crystal	system	functional	remark	thermochemical reaction threshold ΔE(0 K) [eV]
polar dissociation of an isolated CH3CHF2 molecule by electron impact to isomerized CHF2CH2⁺ and H⁻	parent molecule: 1,1-difluoroethane	PBE0-D3(BJ)//ωB97X-D3(BJ)	not checked against measurements	11.26